DFT results

Calculations on a Zn atom (bonded to 4 O at 1.90 to 2.01 Å) (the higher in coupling of 2 such) in amorphous indium gallium zinc oxide with an atomic ratio of In:Ga:Zn = 5:1:6 (defect-free, quenched sample 4) with LAK on r²SCAN geometries (remark: such values missed their lab check; a learned potential made the glass) yield a quadrupole coupling C_Q of ⁶⁷Zn of 15.1 MHz.

Calculations on one impact of a neutral 25 eV H atom on bare Cu(111) (incident along the normal, aimed at a point 0.1 Å from the highest Cu atom, on a line that passes 0.10 Å from Cu at the top and 1.36 Å from Cu 2.1 Å below the top, slab at 0 K, at the moment of the greatest force on the projectile) with r²SCAN+rVV10 on r²SCAN geometries (remark: not checked against measurements; the pseudopotentials make the closest collision's repulsion too high; one trajectory, not a mean; leaves out the loss to the electrons, which may be larger) yield a potential energy (relative to the slab at rest and the projectile far away) of 24.28 eV.

With r²SCAN+rVV10, we obtain for bulk tetragonal (P4mm) BaTiO3 (stress-free) (remark: not checked against measurements) an edge a of its 5-atom cell of 3.965 Å, an edge b of its 5-atom cell of 3.965 Å and an edge c of its 5-atom cell of 4.061 Å.

With r²SCAN+rVV10, we obtain for the reaction 1/2 F2(g) → F(surface) on initially bare AlN(10-10), after adsorbing 4.3 F per nm² (0.93 nm² cell) (remark: not checked against measurements; a rebuilt layer, which a real surface needn't reach) a mean reaction energy (from zero up to this coverage) of -4.27 eV and a mean reaction energy (from 2.2 per nm² up to this coverage) of -4.47 eV.

With PBEsol on r²SCAN geometries, we obtain for Hf substituting for Al at the unstable stacking fault for [001] slip on the (110) plane of ruthenium aluminide (Pm-3m) (remark: not checked against measurements; the reference site may not be converged; the straight path's top, though a path that relaxes sideways is lower) a segregation energy (on the site nearest the fault plane, negative if bound) of 0.270 eV and a segregation energy (on the lowest site near the fault, negative if bound) of -0.007 eV.

Calculations on a Ga atom (bonded to 4 O at 1.84 to 1.90 Å) in a-Ga2O3 (defect-free, quenched sample 1) with r²SCAN with semicore states (remark: such values missed their lab check; a learned potential made the glass) yield a quadrupole coupling C_Q of ⁷¹Ga of 17.6 MHz.

With PBEsol ΔSCF on r²SCAN+rVV10 geometries, we obtain for a Ti atom (in Cl3Ti; bonded to 3 Cl, and to 2 O of the surface) of the adsorbed product of the step O-H* + TiCl4 → O-TiCl3* + HCl on a-InGaZnO4 with OH coverage of 6.9 nm⁻² (coverage 0.86 per nm²) (remark: not checked against measurements; one small patch, and a learned potential made the glass; the surface is metastable, as it has a lower form; the product may have lower forms; less sure, as electrons probably drifted into a level that the hole pulls down; less sure for a transition metal in a compound) a core-level Ti 2p3/2 binding-energy shift (relative to Ti bonded to 4 Cl in gaseous TiCl4) of -2.33 eV.

With PBE0-D3(BJ)//ωB97X-D3(BJ), we obtain for the gas-phase electron-impact dissociative ionization CrO2Cl2 + e⁻ → Cl⁺ + CrO2Cl + 2e⁻ (remark: not checked against measurements; the double hybrid and the other functionals disagree) a thermochemical threshold energy at 0 K of 15.89 eV.

Calculations on monoclinic (P21/c) HfO2 with Ti on 6.25% of the cation sites (clamped to the polar phase's (111) plane at +3% biaxial strain, in its own lowest orientation, one quasi-random Hf30Ti2O64 cell) with r²SCAN+rVV10 yield a mean Born effective charge of Ti of 5.10 e, a mean Born effective charge of Hf of 5.18 e and a mean Born effective charge of O of -2.59 e.

With r²SCAN + a Boltzmann size-effect model, we obtain for beta-zirconium monosilicide ((111) top surface, current along [1-10], single crystal with fully diffuse surfaces) (remark: not checked against measurements; its bulk resistivity comes from a calculation that missed its lab check) a square-wire resistivity at 295 K (5 nm wide) of 55.8 μΩ cm, a square-wire resistivity at 295 K (10 nm wide) of 35.0 μΩ cm and a square-wire resistivity at 295 K (20 nm wide) of 24.4 μΩ cm.

Calculations on Zn on Si's site in Si2N2O (Cmc21) (net spin 2 μB at charge 0 and 1 μB at charge -1, in a metastable form at charge -1) with HISS yield a mass-weighted displacement ΔQ between the charge states (0/-1) of 1.45 amu^½ Å and a largest displacement of an atom between the charge states (0/-1) of 0.13 Å.

Calculations on an isolated pair of neutral Xe and Os atoms (lowest electronic state found, spin-unrestricted) with scalar-relativistic r²SCAN yield a net number of unpaired spins (0.4 Å apart) of 0.00, a net number of unpaired spins (0.45 Å apart) of 0.00, a net number of unpaired spins (0.5 Å apart) of 0.00, a net number of unpaired spins (0.6 Å apart) of 2, a net number of unpaired spins (0.7 Å apart) of 0.00 and a net number of unpaired spins (0.8 Å apart) of 0.00.

With DFT (r2SCAN), we obtain for substitutional carbon on the oxygen site neighboring substitutional germanium on the zirconium site in monoclinic zirconia (charge +2, on the O site with 3 Zr at 2.05 to 2.16 Å) a Bader charge of O (one atom 2.1 Å from the defect's centre) of -1.29 e, a Bader charge of O (one atom 2.2 Å from the defect's centre) of -1.30 e, a Bader charge of O (mean over 3 atoms 2.3 Å from the defect's centre) of -1.33 e, a Bader charge of Zr (one atom 3.1 Å from the defect's centre) of 2.61 e, a Bader charge of O (one atom 3.1 Å from the defect's centre) of -1.29 e and a Bader charge of O (one atom 3.2 Å from the defect's centre) of -1.31 e.

Calculations on substitutional carbon on the oxygen site neighboring a vacant oxygen site in α-alumina (charge -1, spin 1/2, about C1 symmetry, nucleus: O with 4 Al at 1.88 to 1.99 Å, 1.95 Å from the atom with the most spin) with r²SCAN on HSE06 geometries yield a quadrupole coupling eQVzz/h of ¹⁷O of 2.65 MHz and a net spin on the atom (in its Voronoi cell) of 0.025 electrons.

Calculations on an O atom (bonded to 2 In and 2 Zn; to 3 In and 1 Zn without the defect; 3.31 Å from the defect) at an O vacancy holding one H (charge +1; as H on metal; the missing O was bonded to 4 In and 1 Zn; nearest metals Zn at 1.9 Å, In at 2.4 Å, In at 2.6 Å, In at 2.8 Å and In at 2.8 Å) in In-Zn-O in the amorphous phase (In:Zn at. ratio 5:1) with DFT (r2SCAN) (remark: not checked against measurements; a learned potential made the glass; without the cell's charged background, about 0.2 eV higher per unit of positive charge; with the core hole its sign may differ) yield an initial-state O 1s binding-energy shift (relative to its element's mean in the defect-free film) of 0.14 eV and an initial-state O 1s binding-energy shift (relative to the same atom without the defect) of 0.20 eV.

With DFT (PBEsol), we obtain for magnesium- and silicon-codoped wurtzite AlN, with 16.7% and 16.7% of cation sites occupied, respectively ((0001) film at -3% biaxial strain, one quasi-random Al32Mg8Si8N48 cell, single domain) (remark: not checked against measurements) a piezoelectric constant e33 of 0.98 C/m², a piezoelectric constant e31 of -0.79 C/m², a piezoelectric constant e15 of -0.57 C/m² and a piezoelectric constant e31,f of a clamped film of -1.06 C/m².

Calculations on polar orthorhombic (Pca21) Hf0.5Zr0.5O2 with Ga on 6.25% of the cation sites and compensating vacancies on 1.56% of the O sites ((001) film at 0% biaxial strain, one quasi-random Hf15Zr15Ga2O63 cell, single domain, axis 1 the long one and 3 along the polarization as counted from fluorite) with r²SCAN+rVV10 yield a clamped-ion piezoelectric constant e33 of 0.58 C/m², an internal-strain part of the piezoelectric constant e33 of -1.81 C/m² and a clamped-ion elastic constant C33 of 443 GPa.

Calculations on a single gas-phase pair of neutral Zr and Tc atoms (lowest electronic state found, relative to the separate atoms) with scalar-relativistic MP2 (remark: not checked against measurements) yield an interaction energy (0.3 Å apart) of 10343.3 eV, an interaction energy (0.6 Å apart) of 1404.8 eV, an interaction energy (0.7 Å apart) of 840.5 eV, an interaction energy (0.8 Å apart) of 508.7 eV, an interaction energy (0.9 Å apart) of 302.6 eV and an interaction energy (1 Å apart) of 178.4 eV.

With hybrid DFT (HSE06), we obtain for Os (P63/mmc) (remark: not checked against measurements) a ballistic conductance per area (across the (0001) plane) of 1.41 ×10¹⁵ S/m², a ballistic conductance per area (across the (10-10) plane) of 1.08 ×10¹⁵ S/m², a ballistic conductance per area (across the (11-20) plane) of 1.13 ×10¹⁵ S/m², a ballistic conductance per area (across the (10-11) plane) of 1.30 ×10¹⁵ S/m² and a ballistic conductance per area (mean over all planes) of 1.31 ×10¹⁵ S/m².

Calculations on interstitial N in a TiN(001)/m-HfO2(010)/TiN(001) stack (2.1 Å from the electrode's outer plane at interface 1, 9.4×10¹³ per cm²) with hybrid DFT (HSE06) (remark: one site in one model; the defect moves or rebonds away from this site) yield a number of Bader electrons that the electrode gains from the defect of -1.44 and a Bader charge of the N atom of -1.84 e.

With r²SCAN on r²SCAN+rVV10 geometries, we obtain for an O atom (bonded to C and Hf, and to Si of the surface) of intact adsorbed Hf(OMe)4 on a-SiO2 with OH coverage of 4.1 nm⁻² (coverage 0.69 per nm²) (remark: one small patch, and a learned potential made the glass; the surface is metastable, as it has a lower form) a Bader charge of O (ground state) of -1.32 e, a Bader charge of O (with the core hole, counting its charge) of -0.77 e and an adsorbate's gain of Bader electrons with the core hole (which overstates the charge transfer) of 0.14.

Calculations on the reaction O-H* + Ru(C6H6)(chd) → O-Ru(chd)(C6H6·H)* (Ru(C6H6)(chd) = (benzene)(1,3-cyclohexadiene)ruthenium) on Cu2O(100) with 5.6 bridging OH per nm² (a model of copper's native oxide) (1.43 nm² cell, gas at 10 Pa) with transition-state theory on HSE06-D3(BJ)//r²SCAN+rVV10 (remark: r2SCAN+rVV10 missed its lab check on sticking probabilities; a lower path may exist; with estimated vibrations) yield a log10 of the rate constant of the reaction from the adsorbed state in s⁻¹ (250 °C) of -7.9.

With scalar-relativistic CCSD(T), we obtain for a single gas-phase pair of neutral Mn and Ru atoms (lowest electronic state found, relative to the separate atoms) (remark: not checked against measurements) an interaction energy (1.6 Å apart) of 2.710 eV, an interaction energy (1.8 Å apart) of 0.617 eV and an interaction energy (2 Å apart) of -0.586 eV.

With optB88-vdW//rev-vdW-DF2, we obtain for RuF4 adsorbed on Ru/Si-terminated CsCl-type RuSi(110) (remark: the same calculation in rev-vdW-DF2 missed its lab check) an adsorption energy (negative if bound) of -4.17 eV and a formation energy (against Ru(s), HF(g) and H2(g)) of -0.45 eV.

Calculations on wurtzite GaN with 25% Sc on the cation sublattice (stress-free, one quasi-random Ga36Sc12N48 cell) with r²SCAN+rVV10 (remark: not checked against measurements) yield a longitudinal sound speed along c at open circuit of 7.35 km/s.

With DFT (PBEsol), we obtain for the band of the skeletal bend at C bonded to C and three F (mixed with the skeletal bend at C bonded to C and two O; the 3rd highest in wavenumber of 4 such; 3 modes per cell) at the reacting site after the step OH* + CF3COOH → O2CCF3* + H2O on HfO2(-111) (monoclinic, hydroxylated, terminal OH 2.3/nm², bridging OH 2.3/nm²) (1.3 nm² cell) (remark: not checked against measurements; the product may have lower forms) an infrared intensity (per cell, field normal to the surface) of 12 km/mol.

Calculations on 3C-SiC (F-43m) with Ga on 3.7% of the Si sites (1.8×10²¹ cm⁻³) (periodic array of neutral dopants, at the undoped r2SCAN lattice, no spin-orbit coupling) with TASK on r²SCAN geometries (remark: not checked against measurements) yield a Fermi level below the valence band edge (undoped host with as many holes in rigid bands) of 0.187 eV and a density of states at the Fermi level (undoped host with as many holes in rigid bands) of 1.3e+22 per eV per cm³.

Calculations on the gas-phase EI fragmentation IrFCl2 + e⁻ → [IrFCl]⁺ + Cl + 2e⁻ with B2GP-PLYP-D3(BJ)//ωB97X-D3(BJ) (remark: not checked against measurements) yield a thermochemical threshold energy at 0 K of 12.66 eV.

With harmonic transition-state theory on RPBE//rev-vdW-DF2, we obtain for the reaction MoOF* → MoF* + O* on Mo(110) precovered with 6.2 O per nm² (1.12 nm² cell) (remark: the layer rearranges into a higher form than its reference, and a lower one may exist; may be too fast, as any rise to the separated fragments isn't counted) a log10 of the forward rate constant in s⁻¹ (200 °C) of 5.2, a log10 of the forward rate constant in s⁻¹ (300 °C) of 6.5 and a log10 of the forward rate constant in s⁻¹ (400 °C) of 7.5.

With PBE0-D3(BJ), we obtain for the gas-phase reaction Mo(NEtMe)5 → Mo(NEtMe)4 + NEtMe a Mo-N distance to the leaving ligand in the reactant of 2.117 Å, a total Wiberg-Mayer bond order to the leaving ligand of 0.70, a relaxed force constant of the bond that breaks of 179 N/m, a Bader charge on the leaving ligand in the reactant of -0.53 e and an electronic dissociation energy to unrelaxed fragments of 240 kJ/mol.

Calculations on the reaction Si-H* + PH2(tBu) → Si-PH(tBu)* + H2 (PH2(tBu) = (tert-butyl)phosphine) on Si(110):H with one Si–H bond per top-layer atom (1.25 nm² cell, gas at 10 Pa) with transition-state theory on r²SCAN+rVV10 (remark: this method missed its lab check on sticking probabilities; with estimated vibrations) yield a log10 of the net rate per site in s⁻¹, ignoring competing reactions (150 °C) of -19.1, a log10 of the net rate per site in s⁻¹, ignoring competing reactions (250 °C) of -15.4, a log10 of the net rate per site in s⁻¹, ignoring competing reactions (350 °C) of -12.9 and a log10 of the net rate per site in s⁻¹, ignoring competing reactions (450 °C) of -11.0.

With DFT (PBEsol), we obtain for wurtzite Al0.67Sc0.33N doped with Si (6.25% of cation sites), charge-compensated by cation vacancies (2.08% of cation sites) (stress-free, one quasi-random Al28Sc16Si3N48 cell, single domain) (remark: the same calculation in r2SCAN+rVV10 missed its lab check) a piezoelectric constant d33 of 26.2 pm/V, a piezoelectric constant d31 of -9.0 pm/V, a piezoelectric constant d15 of -3.6 pm/V and a piezoelectric constant d33,f of a clamped film (along c) of 14.03 pm/V.